First-principles data

Crystal & Symmetry & Theory & Remark & Magnetic moment [μB/atom] \\
\hline
rhombohedral LaThPbSb & R3m & DFT (r2SCAN) & - & 0.0 \\
LaRhAsO & P4/nmm & DFT (r2SCAN) & the magnetic order is undecided & 0.1 \\
orthorhombic ScGeSi & Cmcm & DFT (r2SCAN) & - & 0.0 \\
monoclinic LiCa$_{4}$Al$_{3}$N$_{6}$ & C2 & DFT (r2SCAN) & - & 0.0 \\
cubic LaPtSn & F$\bar{4}$3m & r2SCAN+rVV10 & - & 0.3 \\
PtSnS & Pmn21 & DFT (r2SCAN) & - & 0.0 \\
cubic LiTiPdTl & F$\bar{4}$3m & DFT (r2SCAN) & - & 0.0 \\
LaNiRh2B2 & Cmmm & DFT (r2SCAN) & - & 0.0 \\
SrPb2S3 & P-3m1 & DFT (r2SCAN) & - & 0.0 \\
tetragonal La$_{2}$Bi & I4/mmm & r2SCAN+rVV10 & - & 0.3 \\
Tl3SbO3 & P63 & DFT (r2SCAN) & - & 0.0 \\
Cs2ZrSeCl4 & P4/mmm & DFT (r2SCAN) & - & 0.0 \\
Ta6NbAl & Pmm2 & DFT (r2SCAN) & - & 0.0 \\
BiCH3Cl2 & Cm & optB86b-vdW & - & 0.0 \\
tetragonal AcTeBr & P4/nmm & r2SCAN+rVV10 & - & 0.0 \\
tetragonal SrPd$_{2}$Bi$_{2}$ & P4/nmm & DFT (PBE) & - & 0.0 \\
K2NiTe2 & Immm & r2SCAN+rVV10 & - & 0.0 \\
tetragonal Lu$_{2}$RuZn & P4/mmm & DFT (r2SCAN) & - & 0.0 \\
monoclinic NaCa$_{4}$(BO$_{3}$)$_{3}$ & C2 & DFT (r2SCAN) & - & 0.0 \\
cubic NbW$_{3}$ & Fm$\bar{3}$m & DFT (r2SCAN) & - & 0.0 \\
cubic LiPd & Fd$\bar{3}$m & DFT (r2SCAN) & - & 0.0 \\
tetragonal zinc squarate & I$\bar{4}$ & DFT (r2SCAN) & - & 0.0 \\
rhombohedral Tl$_{2}$PbW$_{2}$O$_{8}$ & R$\bar{3}$m & r2SCAN+rVV10 & - & 0.0 \\
rhombohedral Li$_{3}$H & R$\bar{3}$m & DFT (r2SCAN) & - & 0.0 \\